r2SCAN+rVV10 run on bare Cu(100), surface Cu atom (bonded to 8 Cu, and to Cl and Hf of the adsorbate; 0.1 Å above the adsorbate-free surface's top heavy atom; one of 4 alike) beside intact adsorbed HfCl4, coverage 0.99 per nm² finished: shortest Cu–Cu bond length = 2.51 angstrom, longest Cu–Cu bond = 2.57 angstrom, Cu(surface)-Cl(adsorbate) bond distance = 2.42 angstrom, Cu(surface)-Hf(adsorbate) bond distance = 3.21 angstrom